Computed values

| Formula | System | Theory | Remark | ΔE_seg of Y from the middle of the slab (favorable if < 0) [eV per Y] |
|---|---|---|---|---|
| isolated slab with 6 metal-atom layers built from bulk P21/c HfO₂ in the (-111) orientation | bare, doped with 1 Y for Hf and 1 interstitial H per 44 Å² cell, dopants in the second cation layer | one-shot HSE06 on r2SCAN+rVV10 orbitals and geometries | the same calculation in r2SCAN+rVV10 missed its lab check | 0.034 |
| slab model of the orthorhombic Pca21 ZrO₂ (100) surface (free-standing, 6 cation layers) | c as the polar axis, adsorbate-free 1×2 supercell of area 51 Å² containing 2 Y_Zr and 1 V_O, dopants in the second cation layer from the surface | r2SCAN on r2SCAN+rVV10 geometries | the same calculation in r2SCAN+rVV10 missed its lab check; the doped film is only metastable; the doped film is only metastable with the dopants in the middle | -0.109 |